{"formula": "monoclinic Al3Mn4Ti2C3", "sg": "C2/c, no. 15", "xc": "r²SCAN", "maximum spin moment within an atomic sphere [μB]": 2.28, "avg. spin splitting (VBM − 1 eV to VBM) [eV]": 0.058, "average spin splitting within 1 eV above the conduction band minimum [eV]": 0.069, "largest transport spin polarization [%]": 22, "altermagnetic stabilisation energy, min E_other − min EAM [meV per magnetic atom]": 7.6}
{"formula": "tetragonal Ga2Pd4FeMg", "sg": "P4/mmm, no. 123", "xc": "r²SCAN", "maximum spin moment within an atomic sphere [μB]": 3.29}
{"formula": "rhombohedral Sn4Pt2Fe", "sg": "R-3m, no. 166", "xc": "r²SCAN", "maximum spin moment within an atomic sphere [μB]": 2.87}
{"formula": "Ta2VSn", "sg": "Ama2", "xc": "r²SCAN", "maximum spin moment within an atomic sphere [μB]": 1.07, "altermagnetic stabilisation energy, min E_other − min EAM [meV per magnetic atom]": -26}
{"formula": "monoclinic AlFe4Y4", "sg": "C2/m, no. 12", "xc": "r²SCAN", "maximum spin moment within an atomic sphere [μB]": 2.58}
{"formula": "hexagonal MnZr3Sc3As2", "sg": "P-62m, no. 189", "xc": "r²SCAN", "maximum spin moment within an atomic sphere [μB]": 2.73}
{"formula": "trigonal Ga2NiSe4", "sg": "P-3m1, no. 164", "xc": "r2SCAN+rVV10", "maximum spin moment within an atomic sphere [μB]": 1.32}
{"formula": "Ti2O2(PO4)", "sg": "C2/m", "xc": "r2SCAN+U", "maximum spin moment within an atomic sphere [μB]": 0.61}